DFT results

We ran r²SCAN + harmonic transition-state theory on V_O near the a-ZrO2/a-SiO2 interface (1.2 Å into the amorphous ZrO2 from interface 1, total charge 0, reaction: the O vacancy + H2 → 2 H on its cations) (remark: one path at one site in one model; the bonds that change differ from those named; the H2 is bound to the site; may include a change elsewhere in the stack; only H's modes are counted; no tunnelling; not checked against measurements) and found that its reverse-rate isotope ratio, H over D, at T = 125 °C is 1.4 and its reverse-rate isotope ratio, H over D, at T = 400 °C is 1.4.
When dissociative electron attachment to gas-phase MoOBr yielding MoBr⁻ + O is calculated with B2GP-PLYP-D3(BJ)//ωB97X-D3(BJ) (remark: not checked against measurements), the reaction threshold energy from thermochemistry at 0 K is 5.15 eV.